Computed values

Q: What does GGA-PBEsol give for AgCd2GaS4 (I-42m)?
A: The formation energy is -0.58 eV per atom.

Q: What does GGA-PBEsol give for TaNbMn (Imma) (spins alternating (001) planes)?
A: The density is 11.75 g/cm³ and the mean distance to the nearest neighbour is 2.624 Å.

Q: What does r²SCAN give for FeIn2 (Fddd) (remark: not the ground state)?
A: The net magnetic moment is 0.76 μB per atom.

Task: estimate the LDA result for Hf3Mo2C2N3 (R3m) (at 5 GPa).
Answer: theoretical band gap 0.00 eV